Calculated properties

[HSE06//r2SCAN+rVV10] OH-terminated a-SiO₂ (rearranged) after substitution of Cl for 4.1 OH per nm², removal of one surface atom as SiCl4(g), cell area 1.45 nm² (remark: not checked against measurements; a rebuilt layer, which a real surface needn't reach; an upper bound; one patch of a glass that a learned potential made): energy required for removal at the least strongly held site found, any ligands being taken from the surface = 8.37 eV
[HSE06//r2SCAN+rVV10] HBr-adsorbed Ge(100) (θ = 6.3 HBr/nm², clean starting surface: p(2×2), buckled dimers), removal of one surface atom as GeH2Br(g), cell area 1.28 nm² (remark: not checked against measurements; a rebuilt layer, which a real surface needn't reach; an upper bound): energy required for removal at the least strongly held site found, any ligands being taken from the surface = 2.41 eV
[RPBE//r2SCAN+rVV10] H-covered Ir(111) at a coverage of 11.8 H atoms/nm², starting from the clean surface, removal of one surface atom as IrH(g), cell area 0.76 nm² (remark: not checked against measurements; an upper bound): energy required for removal at the least strongly held site found, any ligands being taken from the surface = 6.35 eV
[HSE06//r2SCAN+rVV10] HF-adsorbed AlN(101̄0) (surface density 3.2 HF nm⁻², no preadsorbed species), removal of one surface atom as AlF3(g), cell area 0.93 nm² (remark: not checked against measurements; an upper bound): energy required for removal at the least strongly held site found, any ligands being taken from the surface = 7.05 eV
[r2SCAN+rVV10] Si(100)(2×1)-H (one H atop each dimer atom) with 5.1 F per nm² substituted for H, removal of one surface atom as SiF4(g), cell area 1.18 nm² (remark: not checked against measurements; an upper bound): energy required for removal at the least strongly held site found, any ligands being taken from the surface = 4.48 eV
[HSE06//r2SCAN+rVV10] rearranged form of amorphous InGaZnO4 with OH, after adsorbing 3.4 HCl per nm², removal of one surface atom as GaCl3(g), 1.16 nm² cell (remark: not checked against measurements; a rebuilt layer, which a real surface needn't reach; an upper bound; one patch of a glass that a learned potential made): energy required for removal at the least strongly held site found, any ligands being taken from the surface = 2.66 eV
[r2SCAN+rVV10] bixbyite-type In₂O₃(111) with 10.1 HCl per nm² adsorbed on the clean surface, removal of one surface atom as H2O(g), cell area 1.78 nm² (remark: not checked against measurements; a rebuilt layer, which a real surface needn't reach; an upper bound): energy required for removal at the least strongly held site found, any ligands being taken from the surface = 0.42 eV
[HSE06//r2SCAN+rVV10] initially bare MgO(100), after adsorbing 11.4 HCl per nm², removal of one surface atom as H2O(g), 1.41 nm² cell (remark: not checked against measurements; a rebuilt layer, which a real surface needn't reach; an upper bound): energy required for removal at the least strongly held site found, any ligands being taken from the surface = 0.92 eV
[r2SCAN+rVV10] Cl-covered Cu(111) at a coverage of 13.7 Cl atoms/nm², starting from the clean surface, removal of one surface atom as CuCl(g), cell area 0.66 nm² (remark: not checked against measurements; a rebuilt layer, which a real surface needn't reach; an upper bound): energy required for removal at the least strongly held site found, any ligands being taken from the surface = 3.09 eV
[rev-vdW-DF2//r2SCAN+rVV10] monoclinic HfO₂(1̄11) bearing 2.3 terminal and 2.3 bridging OH groups per nm², after uptake of 4.6 HCl per nm², removal of one surface atom as H2O(g), cell area 1.31 nm² (remark: not checked against measurements; an upper bound): energy required for removal at the least strongly held site found, any ligands being taken from the surface = 1.35 eV
[RPBE//r2SCAN+rVV10] surface obtained by adsorbing 3.4 HF per nm² on the bare (101) face of anatase TiO₂, removal of one surface atom as H2O(g), cell area 1.16 nm² (remark: not checked against measurements; a rebuilt layer, which a real surface needn't reach; an upper bound): energy required for removal at the least strongly held site found, any ligands being taken from the surface = 0.53 eV
[RPBE//r2SCAN+rVV10] N-covered Al(111) at a coverage of 14.5 N atoms/nm², starting from the clean surface, removal of one surface atom as Al(g), cell area 0.83 nm² (remark: not checked against measurements; a rebuilt layer, which a real surface needn't reach; an upper bound): energy required for removal at the least strongly held site found, any ligands being taken from the surface = 4.09 eV
[HSE06//r2SCAN+rVV10] Si₀.₅Ge₀.₅(100)(2×1) with one H per dimer atom, after H-to-F exchange of 1.6 H/nm², removal of one surface atom as SiF(g), cell area 1.23 nm² (remark: not checked against measurements; an upper bound; one random arrangement of the alloy): energy required for removal at the least strongly held site found, any ligands being taken from the surface = 5.52 eV
[rev-vdW-DF2//r2SCAN+rVV10] α-Al₂O₃(0001) (initially bare) at a coverage of 7.3 HBr/nm², removal of one surface atom as AlBr3(g), cell area 1.37 nm² (remark: not checked against measurements; a rebuilt layer, which a real surface needn't reach; an upper bound): energy required for removal at the least strongly held site found, any ligands being taken from the surface = 0.81 eV
[rev-vdW-DF2//r2SCAN+rVV10] (101̄0)-oriented β-phase Si₃N₄ with 3 F in place of each of 6.0 N atoms per nm² of its originally bare surface, removal of one surface atom as SiF4(g), cell area 1.32 nm² (remark: not checked against measurements; a rebuilt layer, which a real surface needn't reach; an upper bound): energy required for removal at the least strongly held site found, any ligands being taken from the surface = 2.79 eV
[RPBE//r2SCAN+rVV10] hydroxylated β-Ga₂O₃(010) (5.8 terminal and 5.8 bridging OH/nm²) after adsorption of 1.5 HF/nm², removal of one surface atom as H2O(g), cell area 1.37 nm² (remark: not checked against measurements; an upper bound): energy required for removal at the least strongly held site found, any ligands being taken from the surface = 0.30 eV
[rev-vdW-DF2//r2SCAN+rVV10] 4H-SiC(0001), with one H on each top Si atom, after adsorbing 12.2 H per nm², removal of one surface atom as CH4(g), cell area 0.98 nm² (remark: not checked against measurements; a rebuilt layer, which a real surface needn't reach; an upper bound; on the hexagonally stacked one of this polytype's two terraces): energy required for removal at the least strongly held site found, any ligands being taken from the surface = 0.01 eV
[RPBE//r2SCAN+rVV10] initially clean InP(110) after adsorption of 16.3 H atoms per nm², removal of one surface atom as InH(g), cell area 1.47 nm² (remark: not checked against measurements; a rebuilt layer, which a real surface needn't reach; an upper bound): energy required for removal at the least strongly held site found, any ligands being taken from the surface = 1.62 eV
[rev-vdW-DF2//r2SCAN+rVV10] initially pristine TiN (100), with 2.8 N per nm² replaced by O, removal of one surface atom as NO(g), cell area 0.71 nm² (remark: not checked against measurements; an upper bound): energy required for removal at the least strongly held site found, any ligands being taken from the surface = 9.92 eV
[r2SCAN+rVV10] half-monolayer (2×1)-O structure on Mo(110), with O in threefold-coordinated hollows, after adsorbing F at an areal density of 7.2 × 10¹⁴ cm⁻², removal of one surface atom as MoO2F2(g), cell area 1.12 nm² (remark: not checked against measurements; a rebuilt layer, which a real surface needn't reach; an upper bound): energy required for removal at the least strongly held site found, any ligands being taken from the surface = 6.15 eV
[rev-vdW-DF2//r2SCAN+rVV10] initially bare Ru(0001), after adsorbing 7.9 N per nm², removal of one surface atom as Ru(g), 0.76 nm² cell (remark: not checked against measurements; an upper bound): energy required for removal at the least strongly held site found, any ligands being taken from the surface = 9.05 eV
[RPBE//r2SCAN+rVV10] Cl-covered Ag(111) at a coverage of 4.6 Cl atoms/nm², starting from the clean surface, removal of one surface atom as AgCl(g), cell area 0.86 nm² (remark: not checked against measurements; an upper bound): energy required for removal at the least strongly held site found, any ligands being taken from the surface = 1.77 eV
[r2SCAN+rVV10] HF-dosed hydroxylated m-ZrO₂(1̄11), 4.5 bridging OH/nm² before dosing and 3.0 HF/nm² adsorbed, removal of one surface atom as ZrF4(g), cell area 1.33 nm² (remark: not checked against measurements; a rebuilt layer, which a real surface needn't reach; an upper bound): energy required for removal at the least strongly held site found, any ligands being taken from the surface = 7.74 eV
[r2SCAN+rVV10] HF-adsorbed GaN(101̄0) (surface density 6.1 HF nm⁻², no preadsorbed species), removal of one surface atom as NH3(g), cell area 0.99 nm² (remark: not checked against measurements; an upper bound): energy required for removal at the least strongly held site found, any ligands being taken from the surface = 5.77 eV